Simulation summary

| formula | symmetry | case | theory | computed minimum direct energy gap [eV] |
|---|---|---|---|---|
| trigonal InGaSeS | P3m1, #156 | under an applied pressure of 4 GPa | DFT-HSE06 | 1.680 |